PBEsol gives GaAl2BSb4 (Pmm2) (remark: without LO-TO splitting) an ω_max(Γ) of 480 1/cm.
LDA gives MgAl (R-3m) a near-Fermi-level density of states (DOS, window half-width ≈ 0.2 eV) of 0.366 states/eV per atom and a Fermi-surface average of v_F of 12.92 10⁵ m/s.
PBEsol gives Li2ScTaS4 (P2/m) (+3% uniaxial deformation along [010]) a calculated E_gap of 0.00 eV.
r2SCAN predicts that Co2Au (P63/mmc) (at a pressure of 6 GPa) has a net magnetization of 1.29 μ_B/atom.
rSCAN predicts that ordered ZnSe0.25S0.75 (P-43m) has a V/N of 20.2 A^3/atom.
PBE gives Ga3AlP2As2 (Amm2) a V/N of 22.2 A^3/atom.
vdW-DF-cx predicts that Li2PbSn (P4/mmm) has a lowest zone-centre optic mode frequency (negative when imaginary) of 22.92 1/cm.
PBEsol gives titanium aluminide (P2/m) a near-Fermi-level density of states (DOS, window half-width ≈ 0.2 eV) of 0.709 states/eV per atom.
PBEsol gives K5NBr2 (P4/mmm) (at a pressure of 2 GPa) (remark: doubtful) a near-Fermi-level density of states (DOS, window half-width ≈ 0.2 eV) of 0.132 states/eV per atom.
PBEsol gives Sr2InTaO6 (C2/m) (+3% (100) biaxial strain) a strain-induced change in total energy of 21.27 meV per atom and an average in-plane stress (tensile positive) of 8.249 GPa.
PET-OMat-S+D3(BJ) (machine-learned potential) predicts that ScGa2Al2N5 (Cm) has a V/N of 9.4 A^3/atom.
LDA gives Ge4SSe3 (Pm) (at 4 GPa) (remark: doubtful: the gap is so narrow that the bands may be inverted) a conduction-band effective mass of 0.16 m_e.